Simulation summary

crystal  symmetry  system  functional  surface energy γ [J m-2]
K3Cl2Br (001)  Immm  d_slab = 13.8 Å  PBE+D3(BJ)  0.5
rock-salt TiN  Fm-3m  (110) surface, 10.5 Å film  PET-OMAD-S (machine-learned potential)  3.0